Crystal	Space group	System	Method	Remark	Result
aqueous conversion of [Cu(C2H7NO)(H2O)2]⁺ (T-shaped, singlet, ligand bound by 1 amine N, protonated at alcohol O) to [Cu(C2H7NO)(H2O)]⁺ (T-shaped, singlet, ligand bound by 1 alcohol OH and 1 amine N, protonated at coordinated alcohol O)	-	balanced by liquid water; ligand, in any protonation state: ethanolamine	r2SCAN-D4/SMD//B3LYP-D4 with no outer waters	not checked against measurements	standard Gibbs energy change at 25 °C -8.0 kJ/mol
quartz (SiO2)	P3_221	C-for-Si substitution, charge 0, C2 symmetry, local vibrational mode: the highest of 6, in a phonon gap	HSE06 at r2SCAN's lattice	its lab check passed, but had no case like this	harmonic wavenumber 1061 cm-1
freestanding (111)-oriented cubic Fm-3m ZrO2 thin film with a thickness of 2 cation layers	-	bare, held to its symmetry	LDA on r2SCAN+rVV10 geometries	not checked against measurements; keeps its phase only while its symmetry is held	surface energy (mean of both faces) 1.23 J/m2; energy relative to the bulk monoclinic (P21/c) phase 953.2 meV per cation; magnitude of the difference between its faces' vacuum levels 0.00 eV
an isolated pair of neutral N and Te atoms	-	lowest electronic state found, the interaction energy over the bare nuclei's repulsion	scalar-relativistic r2SCAN	not checked against measurements	screening function (1.6 Å apart) -0.000368; screening function (1.8 Å apart) -0.000957